Calculated properties

According to HSE06 hybrid DFT, Br_O (3-fold site) in m-hafnium dioxide (sublattice concentration 1/16) has a calculated largest energy gap near the Fermi level of 3.715 eV, a calculated occupied-unoccupied gap of 1.116 eV, a net spin magnetization integrated over the cell of 1 Bohr magnetons and a largest on-site spin moment of 0.195 Bohr magnetons. Measurements on undoped HfO2 (monoclinic, P21/c) find a band gap of 6.0 eV (approximate).
At the HSE12s level, tetragonal RhPdBi4(101) surface in P4/mmm, #123 (11.6-Å-thick slab) (remark: doubtful: the k-mesh, or the interpolation on it, may be too coarse) shows a DOS within ~0.2 eV of E_F of 0.374 states/eV per atom.
According to r2SCAN meta-GGA, hexagonal CrPdP(10-10) surface in P-62m, #189 (5.5-Å-thick slab) has a net magnetic moment μ of 1.2 μB/atom.
At the HSE03 level, the (110) surface of HfAgZn in I4mm (10.8 Å film) shows a calculated E_g of 0.0 eV.
According to DD-RSH-CAM, neutral V_Cl in tetragonal Cs2PbCl2At2 in I4/mmm, #139 (calculated in a cell of 35 atoms) (remark: doubtful) has a calculated largest energy gap near the Fermi level of 1.756 eV.
At the HSE06 hybrid DFT level, trigonal SrSnTeO6(11-20) surface in P312, #149 (10.7-Å-thick slab) shows a surface formation energy of 1.3 J/m2.
According to r2SCAN meta-GGA, the (010) surface of TaSn2 in Fddd (7.3 Å film) has a mean nearest-neighbor separation of 2.810 angstrom, a separation of the film's two opposite outermost atomic planes of 6.181 angstrom and a closest atom–atom distance of 2.752 angstrom.
At the EV93 level, neutral Cu_i in cubic ScCu6O8 in Fm-3m, #225 (calculated in a cell of 60 atoms) shows a DOS within ~0.4 eV of E_F of 0.445 states/eV per atom.
At the r2SCAN meta-GGA level, tetragonal ScMnSi in P4/nmm, #129 shows a DOS within ~0.2 eV of E_F of 0.436 states/eV per atom, a spin polarization around the Fermi energy of 1.02 % and a largest on-site spin moment of 2.407 Bohr magnetons.
According to SevenNet-l3i5 (machine-learned potential), Pt_Zn in chalcopyrite zinc tin arsenide (sublattice concentration 1/8) has a substitution energy of 0.6 eV.
At the TASK level, monoclinic Mo3ScCo8 in C2, #5 (distant dopant pair) (remark: doubtful) shows a DOS within ~0.4 eV of E_F of 0.915 states/eV per atom, a spin polarization around the Fermi energy of -11.33 %, a net spin magnetization integrated over the cell of 17.38 Bohr magnetons and a largest on-site spin moment of 1.930 Bohr magnetons.
According to DFT (PBEsol), monoclinic Hf3WC4 in C2/m, #12 has a DOS within ~0.2 eV of E_F of 0.286 states/eV per atom, a G_Hill of 210.0 GPa, a Hill Young's modulus E_H of 505.9 GPa, an isotropic Poisson ratio (VRH) of 0.204, a longitudinal wave velocity of the polycrystalline aggregate of 6.411 km s⁻¹ and a polycrystalline transverse sound velocity of 3.909 km s⁻¹.
According to HSE06 hybrid DFT, Pt2Si in I4/mmm has a DOS within ~0.4 eV of E_F of 0.210 states/eV per atom.
According to r2SCAN meta-GGA, the (110) surface of V3Cr2Ru in P4/mmm (4.1 Å film) has a mean nearest-neighbor separation of 2.362 angstrom, a separation of the film's two opposite outermost atomic planes of 1.992 angstrom and a closest atom–atom distance of 2.339 angstrom.
At the PET-OMat-S (machine-learned potential) level, tetragonal SnHg3S4 in I-42m, #121 shows an enthalpy of formation of -0.1 eV/atom.
At the HSE06 hybrid DFT level, rhombohedral Rb5AgAs2(11-20) surface in R-3m, #166 (8.9-Å-thick slab) shows a valence band maximum below the vacuum level of 2.6 eV.